Simulation summary

* KLiCdS2 [I-4m2]: PET-MAD-S 1.6 (machine-learned potential) elastic constant C44 1.52 GPa, Poisson's ratio (Hill average) 0.358
* ZrTaRu2 [Fm-3m]: PBEsol elastic constant C44 71.99 GPa, Drude plasma energy (mean over directions) 4.995 eV, resistivity times mean free path, ρλ (mean over directions) 10.12 10⁻¹⁶ Ω m², Poisson's ratio (Hill average) 0.395, longitudinal speed of sound in a polycrystal 5.000 km/s, transverse speed of sound in a polycrystal 2.087 km/s
* EuAg2Zn2 [I4/mmm]: SevenNet-l3i5 (machine-learned potential) elastic constant C44 20.33 GPa, Poisson's ratio (Hill average) 0.394, longitudinal speed of sound in a polycrystal 3.082 km/s, transverse speed of sound in a polycrystal 1.291 km/s, elastic Debye temperature 156.7 K
* B6P2AsSb3 [P3m1]: PBEsol elastic constant C44 87.33 GPa, Poisson's ratio (Hill average) 0.181, Vickers hardness (empirical estimate) 15.35 GPa, longitudinal speed of sound in a polycrystal 7.052 km/s, transverse speed of sound in a polycrystal 4.401 km/s, elastic Debye temperature 586.0 K